Ag$_{3}$PSe$_{4}$ (#31), silicon atom occupying a phosphorus lattice site, substitution level 1/4 by r2SCAN+D3(BJ) => ΔE$_{sub}$ -0.9 eV
Ag$_{6}$SnSb (#123), neutral antimony monovacancy, 32 atoms/cell by SCAN+rVV10 => N(E) within ~0.4 eV of E$_{F}$ 0.286 states/eV per atom
Te$_{4}$O$_{9}$ (#148), zirconium atom occupying a tellurium lattice site (6-fold site), substitution level 1/8 by r2SCAN+rVV10 => ΔE$_{sub}$ -4.6 eV
Ca$_{2}$RuIrSn$_{4}$ (#38), copper atom occupying an iridium lattice site, substitution level 1/4 by r²SCAN => N(E) within ~0.4 eV of E$_{F}$ 0.423 states/eV per atom
LaCuAuGe2 (I-4m2) by SevenNet-0 (machine-learned potential) (remark: without LO-TO splitting) => maximum zone-center phonon frequency (no LO-TO splitting) 215 cm^-1
Pt$_{3}$In$_{8}$Ga (#221) by HSE => N(E) within ~0.4 eV of E$_{F}$ 0.285 states/eV per atom
W$_{5}$Ta$_{2}$Mo$_{2}$ (#71) by OFR2 (remark: doubtful: it includes the strain energy of another functional's geometry) => E$_{mix}$ (ref. W$_{5}$Mo$_{4}$ and W$_{5}$Ta$_{4}$, both I4/mmm) -71.67 meV atom⁻¹
LiSnBr$_{3}$ (#11), (010)-oriented surface, film thickness 4.3 Å by MS2 (remark: doubtful: it includes the strain energy of another functional's geometry) => surface formation energy 0.1 J/m2
Ir$_{7}$Rh$_{2}$ (#162), (11$\bar{2}$0)-oriented surface, film thickness 4.7 Å by vdW-DF2 => N(E) within ~0.2 eV of E$_{F}$ 1.572 states/eV per atom
PaCl$_{4}$ (#141), (001)-oriented surface, film thickness 9.4 Å by PET-OMat-S (machine-learned potential) => surface formation energy 0.1 J/m2
HfTi$_{2}$SiO$_{8}$ (#65) by r²SCAN => unit-cell edge length a 6.362 Å, unit-cell parameter b 6.480 Å, unit-cell edge length c 5.946 Å, mass density 5.829 g/cm^3, average nearest-neighbor distance 1.879 Å, average distance between Si and its 6 nearest neighbours 1.815 Å
ZrNiSi (#129), (001)-oriented surface, film thickness 6.3 Å by r2SCAN+rVV10 => N(E) within ~0.2 eV of E$_{F}$ 0.415 states/eV per atom